Simulation summary

With r2SCAN, we obtain for a H_i center in SmCu4Be in No. 187 (remark: 4f moments left out) a H-induced change in net cell magnetic moment (one atom added) of 0.00 Bohr magnetons.